Simulation summary

Q: What does r²SCAN give for rhombohedral TaHfCN (R-3m)?
A: The atomic volume is 11 Å³/atom.

Q: What does r²SCAN give for a neutral Mg_{Au} center (site 1 of 2) in tetragonal ZnAgAu2Sc2Mg2 (P-4m2) (supercell size: 32 atoms)?
A: The average outward breathing displacement of the defect's nearest neighbours is 0.093 angstrom and the maximum atomic displacement in the host lattice is 0.111 angstrom.

Task: estimate the rev-vdW-DF2 result for an orthorhombic Hg3SnSe4(0 1 0) slab (Pmn2_1) (15.0 Å thick film) (remark: doubtful: it includes the strain energy of another functional's geometry).
Answer: E_surf 0.2 J m-2

Q: What does LDA give for a triclinic Al8Ga2V(0 0 1) slab (P-1) (20.8 Å thick film)?
A: The density of states within about 0.2 eV of the Fermi energy is 0.548 states/eV per atom.

Q: What does HSE give for a Cd_{Sn} center in tetragonal SnAlGa5 (P4/mmm) (1/4 substitution) (remark: doubtful: it includes the strain energy of another functional's geometry)?
A: The substitutional energy is -0.1 eV.

Task: estimate the GGA-PBEsol result for a monoclinic Sn3Pt7(1 0 0) slab (C2/m) (22.8 Å thick film).
Answer: vacuum work function 4.5 eV

Task: estimate the r²SCAN result for a Cd_{Sn} center (10-fold site) in monoclinic Sn4Ti7 (C2/m) (1/12 substitution).
Answer: length of lattice vector a 9.877 angstrom, b 5.706 angstrom, unit cell dimension c 8.082 angstrom, ⟨dNN⟩ (dopant site, 10-fold coordination) 2.849 angstrom and volume change per atom -0.126 %

Task: estimate the HSE result for a Se_{P} center in tetragonal ordered In0.5Al0.5P0.25As0.75 (P-4m2) (1/4 substitution).
Answer: computed largest gap near EF 1.429 eV and computed ε(lowest unoccupied) − ε(highest occupied) 0.000 eV

Q: What does r²SCAN+SOC give for Sr2PbSnO6 (P21/c)?
A: The computed largest gap near EF is 1.606 eV and the computed ε(lowest unoccupied) − ε(highest occupied) is 1.606 eV.

Q: What does LDA give for a neutral Y-on-La antisite (site 1 of 3) in La5Y3S8 (R-3m) (32-atom cell, from the pure elements) (remark: doubtful: it includes the strain energy of another functional's geometry)?
A: The energy of formation is 0.2 eV.

Q: What does HSE give for a trigonal Zn2BeTe3(11-20) slab (P3m1) (4.2 Å thick film)?
A: The E_vac − E_CBM is 2.7 eV.

Task: estimate the PET-OMAD-S (machine-learned potential) result for a tetragonal Ir5Mo4V(1 1 0) slab (P4/mmm) (5.8 Å thick film).
Answer: E_surf 3.4 J m-2

Task: estimate the r²SCAN result for a Pb_{Sb} center in monoclinic SbTeSe (C2/m) (1/12 substitution).
Answer: substitutional energy 0.0 eV

Task: estimate the HSE12 result for a trigonal Sn6InCu3Au2(10-10) slab (P-3m1) (3.7 Å thick film) (remark: doubtful).
Answer: vacuum work function 4.6 eV

Task: estimate the HSE result for a tetragonal Zn2Rh2Mg(1 0 0) slab (P4/mbm) (13.8 Å thick film) (remark: doubtful: it includes the strain energy of another functional's geometry).
Answer: E_surf 1.5 J m-2

Task: estimate the GGA-PBEsol result for W substituting for Pu in PuGe3 (P4/mmm) (1 in 8).
Answer: substitutional energy 4.8 eV

Q: What does r²SCAN give for trigonal Al2W3Zr3C4 (P-3m1)?
A: The length of lattice vector a is 3.139 angstrom and the unit cell dimension c is 19.32 angstrom.

Task: estimate the r²SCAN+rVV10 result for a freestanding sheet of monoclinic MnMg2Cl6 (C2/m) (1-layer slab).
Answer: formation energy from the elements -2.0 eV atom⁻¹

Q: What does optPBE-vdW give for a tetragonal Pd4Fe(1 1 0) slab (I4/m) (12.9 Å thick film) (remark: doubtful: it includes the strain energy of another functional's geometry)?
A: The E_surf is 1.8 J m-2.

Q: What does N12-SX give for tetragonal gadolinium niobate (I4_1/amd)?
A: The net magnetic moment μ is 1.2 μB per atom.

Q: What does HSE give for a tetragonal AlCu2(0 0 1) slab (I4_1/amd) (11.1 Å thick film) (remark: doubtful: it includes the strain energy of another functional's geometry)?
A: The E_surf is 1.4 J m-2.

Task: estimate the r²SCAN result for a Na_{Sr} center in trigonal CaSrGe (P31m) (1/9 substitution).
Answer: computed ε(lowest unoccupied) − ε(highest occupied) 0.000 eV

Q: What does N12 give for a neutral V_{O} center (site 1 of 3) in orthorhombic ReCs3O5 (Cmcm) (relative to the pure elements, supercell of 36 atoms) (remark: doubtful: it includes the strain energy of another functional's geometry)?
A: The energy of formation is 3.2 eV.

Task: estimate the LDA result for an orthorhombic SnKH(1 0 0) slab (Ama2) (9.3 Å thick film).
Answer: E_vac − E_CBM 3.0 eV

Task: estimate the r²SCAN+SOC result for a neutral As interstitial in Y2ScAs2 (P4/mbm) (30-atom cell).
Answer: density of states within about 0.4 eV of the Fermi energy 0.566 states/eV per atom

Task: estimate the PET-OMat-S (machine-learned potential) result for P substituting for Se (site 1 of 3) in Cd4Se3Te (Pc) (1 in 12).
Answer: substitutional energy 1.5 eV

Q: What does LDA give for a rhombohedral HgCaBr2(11-20) slab (R-3m) (10.4 Å thick film)?
A: The E_surf is 0.3 J m-2.

Q: What does r²SCAN give for a monoclinic SnAg2Ba2(0 1 0) slab (C2/c) (12.6 Å thick film)?
A: The mean nearest-neighbour distance is 3.045 angstrom, the extent of the slab's atomic coordinates along the surface normal is 11.44 angstrom and the minimum interatomic distance is 2.769 angstrom.

Q: What does PET-MAD-S 1.6 (machine-learned potential) give for orthorhombic RhZrMg (Pnma)?
A: The modulus of rigidity (Hill average) is 45.99 GPa, the Young's modulus E in the Hill approximation is 122.4 GPa, the Poisson's ratio (Voigt–Reuss–Hill average) is 0.331, the polycrystalline longitudinal sound velocity is 5.199 km s⁻¹, the S-wave velocity of the polycrystalline material is 2.616 km s⁻¹ and the elastic Debye temperature θD is 333.3 K.

Task: estimate the HSE12 result for an orthorhombic Ir2Cr(0 0 1) slab (Cmcm) (10.6 Å thick film) (remark: doubtful: it includes the strain energy of another functional's geometry).
Answer: E_surf 2.9 J m-2

Q: What does GGA-PBEsol give for Pd4SeS7 (R3)?
A: The formation energy from the elements is -0.3 eV atom⁻¹.

Task: estimate the GGA-PBEsol result for the (001) surface of Mo5Al3 (I4/mcm) (4.4 Å film).
Answer: vacuum work function 4.2 eV